formula	space group	method	enthalpy of formation [eV/atom]	measured
Zr5AlSb2	I4/mcm	r2SCAN+rVV10	-0.77	-
BaGaH5	Pmn2_1	DFT-r2SCAN	-0.34	-
LuScPtAu	F-43m	DFT-r2SCAN	-1.08	-
Li8Ca3MgF16	P4mm	DFT-r2SCAN	-3.56	-
Li2PbSnS4	I-42m	r2SCAN+rVV10	-0.95	-
LiMnSb	F-43m	DFT-r2SCAN	-0.46	-
TbSiBO5	P3_1	DFT-r2SCAN	-3.24	-
TaWAs4	Cm	DFT (LDA)	-0.33	-
YAcO2Te	Cmcm	DFT-HSE06	-3.12	-
K2RhGaH6	Fm-3m	DFT-r2SCAN	-0.24	-
AuCu3-type YTl3	Pm-3m	DFT-r2SCAN	-0.30	-
Ge3AsTe2	R-3m	r2SCAN+rVV10	-0.01	-
Ge2TeI2	P-3m1	r2SCAN+D4	-0.17	-
MnFe4CoSi2	R3m	DFT-r2SCAN	-0.24	-
SrTiO3	R3m	DFT-r2SCAN	-3.45	SrTiO3 (cubic, Pm-3m): formation enthalpy -1670.7 kJ/mol (298 K)
CuAsTe2	R3m	DFT-HSE06	0.00	-